Task: estimate the DFT (PBEsol) result for a neutral vacant Sb site (Va_{Sb}) in ordered InP0.25As0.5Sb0.25 (space group Pmm2) (32-atom cell, chemical potentials of the pure elements).
Answer: ΔE_f 2.01 eV

Task: estimate the DFT (PBE) result for a neutral vacant Si site (Va_{Si}) (site 3 of 4) in SnSi4C3Ge2 (space group P3m1) (30-atom cell, chemical potentials of the pure elements).
Answer: ΔE_f 1.86 eV

Task: estimate the DFT (PBE) result for a neutral vacant O site (Va_{O}) (next to 2 Si) in GeSiN2O (space group Cm) (30-atom cell, chemical potentials of the pure elements).
Answer: ΔE_f 5.61 eV

Task: estimate the DFT (PBEsol) result for a neutral vacant N site (Va_{N}) (site 2 of 2) in delta-MoN (space group P6_3mc) (N-rich limit, 32-atom supercell).
Answer: ΔE_f 2.00 eV